Formula  Space group  System  Theory  Remark  Result
SnSi3Ge4  Cm  B substituting for Si (site 2 of 3), 16.7% B  DFT (PBEsol)  -  calculated energy separation between the highest filled and lowest empty states 0.000 eV
Mg₂GeSiN₄  Pc  -  HSE06@PBE  -  calculated band-gap energy 4.85 eV
ilmenite-type manganese metagermanate  -  Bi_Ge, 1 of 8 replaced  SCAN  -  total spin moment per cell 0.991 μ_B; max. atomic spin moment ms 4.392 μ_B
FeSe (iron monoselenide)  P6₃/mmc  As_Se, 25% As doping  DFT (PBE)  -  electronic DOS in a window of about ±0.4 eV centered on the Fermi energy 1.122 states/eV per atom; spin polarization P close to the Fermi level -42.17 %; total spin moment per cell 8.658 μ_B; max. atomic spin moment ms 2.370 μ_B
In₂Sc₂YN₅  R3m  -  DFT (PBE)  -  cell length a 3.327 angstrom; cell parameter along the c axis 39.87 angstrom
Ge₂Si₅C  I-4  -  HSE06@PBE  -  calculated min. direct gap 0.839 eV
HfPtSi2  Pmc21  (010) surface, 13.6 Å film  DFT-LDA  doubtful: it includes the strain energy of another functional's geometry  γ_surf 2.75 J m⁻²
ZnHg₄CdSe₆  Cm  -  DFT (PBEsol)  -  calculated energy separation between the highest filled and lowest empty states 0.000 eV